Crystal & Space group & System & Functional & Remark & Surface formation energy [J/m^2] & measured \\
\hline
Co2PtNi2 & R3m & (11-20)-oriented surface, slab thickness = 3.9 Å & EAM (force field) & - & 2.39 & - \\
WMoN & Imma & (110)-oriented surface, slab thickness = 7.4 Å & revPBE & doubtful: it includes the strain energy of another functional's geometry & 2.45 & - \\
cupric sulfide & Cmcm & (001)-oriented surface, slab thickness = 21.1 Å & DFT (LDA) & - & 0.84 & - \\
SrPd2As2 & I4/mmm & (100)-oriented surface, slab thickness = 8.7 Å & MACE-MPA-0 (machine-learned potential) & - & 0.72 & - \\
cubic trisodium bismuthide & - & (110)-oriented surface, slab thickness = 13.4 Å & DFT (r2SCAN) & doubtful: it includes the strain energy of another functional's geometry & 0.42 & - \\
Zn3O2S & Imm2 & (100)-oriented surface, slab thickness = 6.9 Å & DFT (PBE) & - & 0.50 & - \\
MgMnGe & P4/nmm & (100) surface, 9.7 Å film & DFT (PBE) & - & 1.32 & - \\
Au2InSnBi2 & R3m & (11-20)-oriented surface, slab thickness = 7.1 Å & DFT (PBEsol) & - & 0.53 & - \\
Cu2NiSn & Pmmn & (100)-oriented surface, slab thickness = 8.6 Å & DFT (PBEsol) & - & 1.24 & - \\
Zr & Fm-3m & (001) surface, 11.3 Å film & DFT (r2SCAN) & - & 1.49 & Zr (α (hcp), P63/mmc): mean surface energy 1.9 J/m² \\
ordered Hf0.5Zr0.5C & P4/mmm & (110)-oriented surface, slab thickness = 7.0 Å & DFT (r2SCAN) & - & 1.82 & - \\
HfNb2CN2 & Immm & (001)-oriented surface, slab thickness = 18.8 Å & DFT (PBE) & doubtful: it includes the strain energy of another functional's geometry & 2.00 & - \\
NaCl-type barium monotelluride & - & (110)-oriented surface, slab thickness = 9.8 Å & PET-MAD-S 1.6 (machine-learned potential) & - & 0.57 & - \\
rock-salt magnesia & - & (110)-oriented surface, slab thickness = 9.0 Å & DFT (PBE) & - & 2.16 & MgO (Fm-3m): mean surface energy 1 J/m² (298 K, in vacuum or inert gas) \\
wurtzite gallium(III) phosphide & P6_3mc & (11-20)-oriented surface, slab thickness = 15.3 Å & SevenNet-l3i5 (machine-learned potential) & - & 0.62 & GaP (zinc-blende, F-43m): surface energy 1.9 J/m² ((110) face) \\
TiCu2 & Cmcm & (001)-oriented surface, slab thickness = 6.5 Å & PET-OMAD-S (machine-learned potential) & - & 1.70 & - \\
CsCNS & Pnma & (100) surface, 12.3 Å film & DFT (r2SCAN) & - & 0.14 & - \\
MgTaNbO6 & P-421m & (101) surface, 8.4 Å film & WC & doubtful: it includes the strain energy of another functional's geometry & 1.37 & - \\
CaYAgGe & C2/m & (100)-oriented surface, slab thickness = 11.0 Å & DFT (PBE) & - & 0.62 & - \\
NaBi & P4/mmm & (110)-oriented surface, slab thickness = 7.2 Å & PET-OMat-S (machine-learned potential) & - & 0.38 & - \\
rutile hafnium dioxide & - & (110)-oriented surface, slab thickness = 3.5 Å & DFT (PBE) & - & 1.97 & - \\
In3GaAlP5 & R3m & (11-20)-oriented surface, slab thickness = 8.1 Å & DFT (r2SCAN) & - & 0.74 & - \\
hexagonal close-packed titanium & - & (0001)-oriented surface, slab thickness = 4.6 Å & PET-OMat-S (machine-learned potential) & - & 1.63 & Ti (P63/mmc): mean surface energy 1.7 J/m² \\
β-copper(I) aluminate & - & (100)-oriented surface, slab thickness = 5.2 Å & rigid-ion Morse (force field) & - & 2.11 & - \\